DFT results

At the r2SCAN meta-GGA level, CdTe (space group F-43m, cubic) (in shear on (001) along [100], other stresses relaxed) shows a stored elastic energy under 1.4% shear deformation of 0.4 meV atom⁻¹, a stored elastic energy under 3.5% shear deformation of 2.7 meV atom⁻¹, a stored elastic energy under 7% shear deformation of 10.8 meV atom⁻¹, a stored elastic energy under 10.5% shear deformation of 24.3 meV atom⁻¹, a stored elastic energy under 14% shear deformation of 43.3 meV atom⁻¹ and a stored elastic energy under 17.5% shear deformation of 67.8 meV atom⁻¹.

According to r2SCAN meta-GGA, BeTe (space group F-43m, cubic) (in tension along [100], other stresses relaxed) (remark: past the first instability in r2SCAN) has an E<sub>strain</sub> at tensile strain ε = 45% of 951.9 meV atom⁻¹, an E<sub>strain</sub> at tensile strain ε = 47.5% of 1036.5 meV atom⁻¹, an E<sub>strain</sub> at tensile strain ε = 50% of 1120.8 meV atom⁻¹ and an E<sub>strain</sub> at tensile strain ε = 52.5% of 1203.4 meV atom⁻¹.

At the r2SCAN meta-GGA level, Ru (space group P63/mmc) (in tension along [2-1-13], other stresses relaxed) shows an E<sub>strain</sub> at tensile strain ε = 1% of 2.1 meV atom⁻¹, an E<sub>strain</sub> at tensile strain ε = 2.5% of 12.9 meV atom⁻¹ and an E<sub>strain</sub> at tensile strain ε = 5% of 48.1 meV atom⁻¹.

At the r2SCAN meta-GGA level, an ordered alloy with Se on 1 of 16 Si sites in Si (space group Fd-3m, cubic) (neutral Si15Se cell of symmetry R3m, in shear on (111) along [11-2], other stresses relaxed) (remark: the cell distorts with no load, and only one orientation of that was followed; a metastable form, as the cell has a lower one with no load) shows a stored elastic energy under 11.8% shear deformation of 33.0 meV atom⁻¹.